With PBEsol+DMFT, we obtain for triclinic C14H12CoN2O10 (P-1, #2) (at 2 gigapascals) a long-time d-shell moment in the paramagnet (maximum over sites) of 2.835 μ_B and a highest instantaneous on-site magnetic moment of the d electrons of 2.868 μ_B. Calculations on rhombohedral Y3In3ZrTe8 (yttrium indium zirconium telluride) (R-3m, #166) with MS2 yield a calculated VBM–CBM gap of 0.00 eV. With r2SCAN+rVV10, we obtain for tetragonal Sr4Hg5La intermetallic (P4/mmm, #123) a ΔE_f of -0.59 eV per atom. With PET-OMat-S (machine-learned potential), we obtain for tetragonal V5W2 intermetallic (I4/mmm, #139) an incompressibility of 202 GPa. With PET-MAD-S 1.6 (machine-learned potential), we obtain for RbK2Cu3Sb2 (R-3m) a stiffness matrix element C44 of 14.87 GPa, a Poisson's ratio from the Hill-averaged bulk and shear moduli of 0.289, a longitudinal acoustic velocity (polycrystalline average) of 2.863 km s⁻¹, a speed of sound (shear waves, polycrystal) of 1.559 km s⁻¹ and a Θ_D (elastic) of 168.7 K. With DFT-r2SCAN, we obtain for rhombohedral SmMgPO (R-3m, #166) a calculated VBM–CBM gap of 0.00 eV. With TPSS, we obtain for defect chalcopyrite MnGa2Se4 (uniaxially strained by +0.5% along [001]) a net magnetization of 0.71 μB per atom. With DFT-r2SCAN, we obtain for hexagonal BaNiSe3 (barium nickel selenide) (P63/mmc, #194) a calculated VBM–CBM gap of 0.00 eV. With DFT-PBEsol, we obtain for rhombohedral Mn12Sn5 intermetallic (R32, #155) (at the lattice parameters of Mn12Ge5) a mean NN distance of 2.376 angstrom and an avg. 1NN shell distance (Sn site) of 2.575 angstrom. Calculations on hexagonal TaCoIr intermetallic (P63/mmc, #194) with MACE-MPA-0 (machine-learned potential) yield an incompressibility of 320 GPa. Calculations on Ga3AlSe2S2 (P3m1) (+2.4% uniaxial strain along [1-100]) with HSEsol yield a calculated E_g (direct) of 2.217 eV. With PBEsol+SOC, we obtain for cubic NaAg3VTe4 (sodium silver vanadium telluride) (P-43m, #215) a net magnetization of 0.11 μB per atom. Calculations on orthorhombic Mn2Co2Ni3 intermetallic (Cmmm, #65) with SevenNet-0 (machine-learned potential) (remark: not the ground state; without LO-TO splitting) yield a highest Γ-point phonon frequency of 325 cm-1. Calculations on cubic ScPd2Li intermetallic (Fm-3m, #225) with MS2 yield an atomic volume of 15.6 Å^3/atom. Calculations on trigonal LaTiPt2Ge2 (lanthanum titanium platinum germanide) (P-3m1, #164) with DFT-r2SCAN yield an atomic volume of 19.2 Å^3/atom. With PET-OMat-S (machine-learned potential), we obtain for tetragonal ordered Nb0.8Ta0.2C (I4/m, #87) a frequency of the lowest Γ-point optical mode (negative values denote imaginary frequencies) of 120.3 cm-1. Calculations on Y4P3Bi (Pm-3m) with MACE-MPA-0 (machine-learned potential) yield a longitudinal acoustic velocity (polycrystalline average) of 5.149 km s⁻¹, a speed of sound (shear waves, polycrystal) of 3.087 km s⁻¹ and a Θ_D (elastic) of 347.3 K. Calculations on Au3Ni5 (I-4m2) (no spin) with DFT-r2SCAN yield an atomic volume of 13.1 Å^3/atom. Calculations on cubic LiCu2F4 (lithium copper fluoride) (Fd-3m, #227) with DFT-PBEsol yield a ΔE_f of -1.70 eV per atom. With DFT-PBEsol, we obtain for monoclinic Nb16AgAu intermetallic (C2/m, #12) an incompressibility of 185 GPa. Calculations on trigonal MnNiTe2O8 (P-3m1, #164) with DFT-r2SCAN yield a net magnetization of 0.25 μB per atom. With r2SCAN+rVV10, we obtain for monoclinic VCrCl4I2 (C2/m, #12) (remark: not the ground state) a maximum spin magnetic moment on a single atom of 2.856 μ_B. Calculations on tetragonal TiNi4S4 (titanium nickel sulfide) (I-42m, #121) with DFT-r2SCAN yield a density of states N(E) averaged over approximately E_F ± 0.2 eV of 0.804 states/eV per atom, a Voigt–Reuss–Hill shear modulus of 38.10 GPa, a Young's modulus (Voigt–Reuss–Hill average) of 103.0 GPa, a stiffness matrix element C11 of 160.2 GPa, a stiffness matrix element C12 of 88.75 GPa and a stiffness matrix element C13 of 96.26 GPa. With DFT (LDA), we obtain for monoclinic ordered Zr0.5Ti0.5S2 (P2/m, #10) (+3% (100) biaxial strain) a strain-induced change in total energy of 16.77 meV/atom and a half-trace of the in-plane stress tensor (compression negative) of 4.817 GPa. Calculations on trigonal HfZrTaS6 (hafnium zirconium tantalum sulfide) (P3m1, #156) with r2SCAN+D3(BJ) yield a ΔE_f of -1.63 eV per atom. Calculations on tetragonal Fe4CoPd2Ni intermetallic (I4/mmm, #139) (-1.2% (001) biaxial strain) with DFT-HSE06 yield a net magnetization of 1.95 μB per atom. Calculations on orthorhombic Sr4Pd8Bi3Sb (strontium palladium bismuth antimonide) (Fmm2, #42) (-1.5% (010) biaxial strain) with r2SCAN+SOC yield a calculated VBM–CBM gap of 0.00 eV. With MACE-MPA-0 (machine-learned potential), we obtain for rhombohedral ordered Ge1.5Si1.5C4 (R3m, #160) (remark: without LO-TO splitting) a highest Γ-point phonon frequency of 898 cm-1. With rev-vdW-DF2, we obtain for AgH4WNTe4 (I-4) an atomic volume of 21.4 Å^3/atom. With DFT-PBEsol, we obtain for rhombohedral ScSiO (R-3m, #166) (remark: doubtful: the gap is so narrow that the bands may be crossed or inverted) a calculated E_g (direct) of 0.865 eV. Calculations on monoclinic Ge5Se7 (C2/m, #12) (uniaxially strained by +2% along [100]) with DFT-r2SCAN yield a longest Ge bond length in the first coordination shell of 3.324 angstrom and a mean ε_trans of -0.537 %. With PET-OMat-S (machine-learned potential), we obtain for orthorhombic NbPt intermetallic (Pnma, #62) a Voigt–Reuss–Hill shear modulus of 63.92 GPa, a Young's modulus (Voigt–Reuss–Hill average) of 174.3 GPa, a Poisson's ratio from the Hill-averaged bulk and shear moduli of 0.363, a longitudinal acoustic velocity (polycrystalline average) of 4.586 km s⁻¹, a speed of sound (shear waves, polycrystal) of 2.125 km s⁻¹ and a Θ_D (elastic) of 277.7 K.